{"compound": "CuGaCr4S8", "space_group": "F-43m", "method": "DFT-HSE06", "theoretical minimum direct energy gap [eV]": 1.63}
{"compound": "K3GaSe3", "space_group": "P21/c", "method": "DFT-HSE06", "theoretical band-gap energy [eV]": 3.25}
{"compound": "Pb2TiO4", "space_group": "Pmn21", "system": "spin-paired calculation", "method": "r2SCANh", "volume per atom [Å3/atom]": 17.8}
{"compound": "Nb4SiC2", "space_group": "Cmcm", "method": "DFT-r2SCAN", "bulk modulus B [GPa]": 239}
{"compound": "MnRh2Te4", "space_group": "C2/m", "method": "r2SCAN+rVV10", "magnetic moment [μB/atom]": 0.00}
{"compound": "Sr7Cu8PdO16", "space_group": "C2/m", "method": "r2SCAN+U", "bulk modulus B [GPa]": 124}
{"compound": "Bi2CdTiO6", "space_group": "R3", "method": "the study of doping limits (r2SCAN, against HSE06's band edges)", "upper limit of the Fermi level under n-type doping, measured down from the CBM [eV]": 1.59, "p-type pinning energy relative to the VBM [eV]": 1.44}
{"compound": "BaRh3Sb2", "space_group": "C2/m", "system": "(001) face", "method": "DFT-r2SCAN", "specific surface energy [J m⁻²]": 0.86}
{"compound": "MnPd5S", "space_group": "P4/mmm", "method": "r2SCAN+rVV10", "volume per atom [Å3/atom]": 15.0}
{"compound": "Bi6Cr2O15", "space_group": "Ccc2", "method": "r2SCAN+rVV10", "volume per atom [Å3/atom]": 15.4}
{"compound": "Rh2InSi", "space_group": "P4/mmm", "method": "r2SCAN+rVV10", "bulk modulus B [GPa]": 199}
{"compound": "ThMgAu2", "space_group": "Fm-3m", "system": "(111) face", "method": "DFT-r2SCAN", "electron work function [eV]": 3.68}
{"compound": "Ca2GeN2", "space_group": "P42/mbc", "system": "(110) surface", "method": "DFT-r2SCAN", "electron work function [eV]": 3.23}
{"compound": "Ni8GaB15O32", "space_group": "P1", "method": "r2SCAN+U", "bulk modulus B [GPa]": 203}
{"compound": "B20 chromium monogermanide", "system": "(110) face", "method": "DFT-PBEsol", "specific surface energy [J m⁻²]": 1.95}
{"compound": "Ti7GeO16", "space_group": "Pc", "method": "DFT-r2SCAN", "volume per atom [Å3/atom]": 10.1}